## perovskite CaRhO3 (#62), (001) surface
r2SCAN meta-GGA results
electron work function: 5.0 eV